Simulation summary

HSE06 run on In5PSb4 in I-4, at 3 GPa finished: calculated band gap = 0.80 eV
HSE06 run on CuNi5 in P-6m2, hexagonal, (0001) in-plane biaxial strain of -0.75% finished: calculated band gap = 0.00 eV